DFT results

According to r2SCAN, a C dopant on an O site in MgO (Fm-3m) (spin-polarized, total moment 1 μB at charge state -1 and 0 μB at charge state -2) has a mass-weighted displacement ΔQ between the charge states (-1/-2) of 1.19 amu^½ Å and a largest displacement of an atom between the charge states (-1/-2) of 0.07 Å. At the r2SCAN level, C on O's site in bixbyite In2O3 (Ia-3) (net spin 0 μB at charge +6 and 1 μB at charge +5) (remark: it has rearranged away from the named sites; one charge is never the lowest (negative U); an unsure charge correction) shows a mass-weighted displacement ΔQ between the charge states (+6/+5) of 2.31 amu^½ Å and a largest displacement of an atom between the charge states (+6/+5) of 0.12 Å. According to HSE06, Mg on a lattice site in diamond (C) (spin-polarized, total moment 3 μB at charge state +1 and 2 μB at charge state 0) has a mass-weighted displacement ΔQ between the charge states (+1/0) of 0.40 amu^½ Å and a largest displacement of an atom between the charge states (+1/0) of 0.05 Å. At the HSE06 level, interstitial H near the HfO2/Ge(001) interface (5.3 Å into the Ge from interface 2 (lower Ge(001) face against HfO2), q=+1 bonding 2 Ge, q=-1 bonding 1 Ge) (remark: one site in one model; a metastable level; this method missed its lab check; includes rebonding) shows a mass-weighted displacement ΔQ between the charge states (0/-1) of 10.1 amu^½ Å. According to DD-r2SCAN, Al on a lattice site paired with Ga on a lattice site in diamond cubic Si (spin-polarized, total moment 0 μB at charge state 0 and 1 μB at charge state -1) has a mass-weighted displacement ΔQ between the charge states (0/-1) of 1.80 amu^½ Å and a largest displacement of an atom between the charge states (0/-1) of 0.18 Å. At the HSE06 level, V_O near the SiO2/Si0.5Ge0.5(001) interface, Si0.5Ge0.5 strained to Si (d = 0.4 Å from interface 1 into a-SiO2, local coordination 2 × Si) (remark: one site in one model; one charge is only metastable; this method missed its lab check; includes rebonding) shows a mass-weighted displacement ΔQ between the charge states (+2/0) of 12.4 amu^½ Å. At the r2SCAN level, a P dopant on a Si site paired with a Si monovacancy in 4H-SiC (hexagonal and quasi-cubic Si sites, net spin 3 μB at charge 0 and 2 μB at charge -1, metastable configuration at charge 0) shows a mass-weighted displacement ΔQ between the charge states (0/-1) of 0.64 amu^½ Å and a largest displacement of an atom between the charge states (0/-1) of 0.07 Å. At the DD-r2SCAN level, a N dopant on an O site paired with the F interstitial in α-quartz SiO2 (spin-polarized, total moment 1 μB at charge state -1 and 0 μB at charge state -2) (remark: it has rearranged away from the named sites; the pair isn't bound at some charges) shows a mass-weighted displacement ΔQ between the charge states (-1/-2) of 11.65 amu^½ Å and a largest displacement of an atom between the charge states (-1/-2) of 1.95 Å.